First-principles data

compound, case, method, remark, ¹¹⁵In Fermi contact hyperfine coupling [MHz], principal ¹¹⁵In hyperfine coupling constant of least magnitude [MHz], middle eigenvalue of the In-115 hyperfine matrix (ordered by magnitude) [MHz], strongest principal hyperfine coupling to the indium-115 nucleus [MHz]
amorphous InGaZnO4 of low density (5.53 g/cm³), "In atom (neighbours O at 2.05, 2.09, 2.13, 2.16 and 2.26 Å; nearest metal Ga at 3.25 Å; 4.47 Å from the defect) at an O vacancy (charge +1; the missing O was bonded to 2 In and 1 Ga; nearest metals Ga at 1.9 Å, In at 1.9 Å, In at 2.5 Å, Zn at 3.2 Å and In at 3.5 Å)", HSE06 on r2SCAN geometries, not checked against measurements; a learned potential made the glass; this method's Ga and In couplings were 30 to 70% too small in two measured radicals; the isotropic part lacks core polarization; this form is never the stable one in HSE06, 74.9, 71.5, 71.8, 81.2